First-principles data

crystal; space group; system; theory; remark; result; experiment
YSc3B8; P6/mmm, no. 191; point defect V(B)^× (site 2 of 2), relative to the pure elements, supercell of 24 atoms; rSCAN; doubtful: it includes the strain energy of another functional's geometry; energy of formation 2.84 eV; -
AuGa2; Fm-3m; -; r²SCAN; -; electronic DOS in a window of about ±0.4 eV centered on the Fermi energy 0.302 states/eV per atom; -
TaNbN; P3m1; (11-20) surface, 7.8 Å film; BLYP; doubtful: it includes the strain energy of another functional's geometry; γ_surf 2.17 J m⁻²; -
V2WC3; P-62c, no. 190; (10-10)-oriented surface, t_film = 4.3 Å; GGA-PBEsol; -; electronic DOS in a window of about ±0.2 eV centered on the Fermi energy 1.012 states/eV per atom; -
GeGa2Te4; -; point defect V(Ga)^× (site 1 of 2) in a sheet, 28-atom simulation cell; GGA-PBE; doubtful; E_vac − EF 4.21 eV; -
ScZnInO4; R3m; -; SevenNet-l3i5+D3(BJ) (machine-learned potential); -; ΔEf -2.23 eV/atom; -
CoCuSi2; Pmc2_1, no. 26; point defect Pt(Co), 25% Pt doping; LDA; -; electronic DOS in a window of about ±0.4 eV centered on the Fermi energy 0.324 states/eV per atom; -
Ge6Si; C2/m, no. 12; (0 0 1)-oriented surface, 9.2 Å slab, dangling bonds saturated with H; r²SCAN+rVV10; -; electron affinity χ 3.54 eV; -
Ga3AlN4; P3m1; (11-20) surface, 6.3 Å film; HSE06@PBE; -; E_vac − E_VBM 6.75 eV; -
TiNiSi2; Pmn2_1, no. 31; (1 0 0)-oriented surface, t_film = 7.6 Å; GGA-PBEsol; -; electronic DOS in a window of about ±0.2 eV centered on the Fermi energy 0.466 states/eV per atom; -
iron monoantimonide; P6_3/mmc, no. 194; -; GGA-PBE; -; cell volume per atom 17.5 Å^3/atom; -
4H-tin(IV) sulfide; -; isolated sheet, 2-layer-thick film; LDA; -; E_vac − E_VBM 6.88 eV; SnS2 (P-3m1): ionisation energy 6.44 eV (single crystal, 300 K, slight surface contamination, possible band bending, XPS)